Computed values

r²SCAN predicts that La2MgNi16 [R3m] has an interfacial work of adhesion to the α-alumina (0001) surface, computed with r2SCAN of 1.80 J m⁻² and a wetting ratio Wa/Wc on α-Al₂O₃(0001) from the r2SCAN meta-GGA of 0.49.
r²SCAN+rVV10 predicts that hexagonal molybdenum ditelluride (0001) with a calcium iodide (0001) overlayer has a W_sep of 0.188 J m⁻², a d_min (film–substrate) of 3.93 Å and an interfacial dipole energy of -0.122 eV.